Formula, Space group, Case, Functional, Remark, d(La–O) of the most stretched bond at shear strain γ = 0% [Å], d(La–O) of the most stretched bond at shear strain γ = 1.4% [Å], d(La–O) of the most stretched bond at shear strain γ = 3.5% [Å], d(La–O) of the most stretched bond at shear strain γ = 7% [Å], d(La–O) of the most stretched bond at shear strain γ = 10.5% [Å], d(La–O) of the most stretched bond at shear strain γ = 14% [Å]
La2O3, P-3m1, "A-type structure, in shear on (10-11) along [-12-10], other stresses relaxed", DFT (r2SCAN), "the indices depend on the axes' setting, which may be turned 180° about c from the usual one", 2.726, 2.756, 2.801, 2.884, 2.975, 3.073